Calculations on a Cr-for-In substitution in roquesite (copper indium disulfide) (substitution level 1/8) with r2SCAN+rVV10 (remark: doubtful: it includes the strain energy of another functional's geometry) yield a substitutional energy of 0.3 eV.

With HSE06, we obtain for Sc6SnGeN (F-43m) (remark: doubtful: it includes the strain energy of another functional's geometry) a ΔH_mix relative to Sc6Sn2N (Fm-3m) and Sc6Ge2N (Fm-3m) of 9.092 meV per atom.

Calculations on nickel phosphorus triselenide (NiPSe3) (R-3) with OFR2 (remark: not the ground state) yield a max. atomic spin moment ms of 1.264 Bohr magnetons.

With PBEsol, we obtain for the (110) face of Ag3Ti2 (P4/nmm) (film 4.7 angstroms in thickness) a γ_surf of 1.5 J/m^2.

Calculations on CMoV (Pca21) with PBEsol+DMFT yield a highest long-lived on-site d-electron moment in the paramagnetic (PM) phase of 0.111 Bohr magnetons and an instantaneous d-shell moment (maximum over sites) of 1.775 Bohr magnetons.

With r2SCAN, we obtain for an As-for-O substitution in cubic rhenium(VI) oxide (Pm-3m) (substitution level 1/24) a density of states N(E) averaged over approximately EF ± 0.4 eV of 0.260 states/eV per atom.

With optB88-vdW, we obtain for neutral antisite P on the Pd sublattice (site 2 of 2) in CaP2Pd2 (P2/m) (relative to the pure elements, supercell of 30 atoms) (remark: doubtful: it includes the strain energy of another functional's geometry) a ΔEf of 2.1 eV.

Calculations on neutral antisite Zr on the Ti sublattice in a sheet of ordered Zr0.25Ti0.75Te2 (supercell of 36 atoms) with r2SCAN+rVV10 yield a vacuum work function of 5.0 eV.

Calculations on the (11-20) surface of BaSrPtGe (R3m) (11.0 Å film) with mBEEF yield a density of states N(E) averaged over approximately EF ± 0.2 eV of 0.808 states/eV per atom.

With HISS, we obtain for an Y-for-Sc substitution in a sheet of scandium sesquiselenide (Sc2Se3) (substitution level 1/14) a computed width of the largest electronic gap close to EF of 2.859 eV and a computed gap between the highest occupied and lowest unoccupied levels of 2.859 eV.

With r2SCAN, we obtain for a Mo-for-Sn substitution in alpha-tin(II) oxide (substitution level 1/16) (remark: doubtful: it includes the strain energy of another functional's geometry) a substitutional energy of 2.0 eV.

With rMS-RPBEl, we obtain for the (11-20) surface of Ga4BP5 (R3m) (5.6 Å film) (remark: doubtful: it includes the strain energy of another functional's geometry) a γ_surf of 0.6 J/m^2.

With PBEsol, we obtain for AlGa3InP5 (Cm) (remark: without LO-TO splitting) a highest optical phonon frequency at Γ of 433 cm⁻¹.

Calculations on CaNbO6V (Cm) with r2SCAN (remark: doubtful: the cells may differ in a second way, such as a distortion that only some of them made, so their differences needn't come from the stated change) yield a mean atomic volume of 13 Å3/atom.

With LDA, we obtain for a slab cut parallel to the (10-10) plane of nickel monogermanide (NiGe) (around 10 angstroms thick, outermost nickel swapped out for cobalt) a density of states N(E) averaged over approximately EF ± 0.2 eV of 0.753 states/eV per atom.

Calculations on the (110) face of SiW (P4/nmm) (film 11.2 angstroms in thickness) with r2SCAN yield a γ_surf of 2.5 J/m^2.

With LDA, we obtain for the (001) surface of MgNb2S4 (Pnnm) (8.4 Å film) a vacuum work function of 4.5 eV.

With MS-PBEl, we obtain for a Co-for-Pd substitution (site 4 of 5) in GaMg3Pd12 (P4/mmm) (substitution level 1/24) a density of states N(E) averaged over approximately EF ± 0.4 eV of 0.772 states/eV per atom, a spin polarization ratio near the Fermi energy of -5.85 %, a net spin magnetic moment per cell of 3.145 Bohr magnetons and a max. atomic spin moment ms of 2.202 Bohr magnetons.

Calculations on a neutral vacancy on the C sublattice (site 2 of 2) in C6Nb2Ta3V (C2/m) (supercell of 36 atoms) with TM yield a density of states N(E) averaged over approximately EF ± 0.4 eV of 0.399 states/eV per atom.

With r2SCAN, we obtain for the (11-20) face of Hf2N3NbZr (R3m) (film 7.9 angstroms in thickness) a vacuum work function of 3.4 eV.

With PBEsol, we obtain for CS5Y5 (C2/m) a bulk modulus K of 87 GPa.

Calculations on a Bi-for-Ti substitution (site 3 of 4) in CN7Nb3Ti5 (Cm) (substitution level 1/10) with r2SCAN yield a substitutional energy of 8.5 eV.

With r2SCAN, we obtain for CaYSn2 (P4/mmm) a formation enthalpy of -0.7 eV atom⁻¹.

Calculations on the (010) face of Pd5Pt (C2/m) (film 4.1 angstroms in thickness) with r2SCAN+SOC yield a density of states N(E) averaged over approximately EF ± 0.2 eV of 2.337 states/eV per atom.